Simulation summary

ordered AlP0.8As0.2 (R3m); PET-OMat-S (machine-learned potential); lowest optical phonon at the zone centre (negative if imaginary): 61.53 cm⁻¹
Pd1 Ti2 Zn1 (P4mm); PET-OMat-S (machine-learned potential); lowest optical phonon at the zone centre (negative if imaginary): 146.7 cm⁻¹
Ag4 O4 W1 (I4/mmm); DFT-LDA; lowest optical phonon at the zone centre (negative if imaginary): -152.6 cm⁻¹
Mn1 N2 V1 (R-3m); SevenNet-l3i5 (machine-learned potential); lowest optical phonon at the zone centre (negative if imaginary): -102.5 cm⁻¹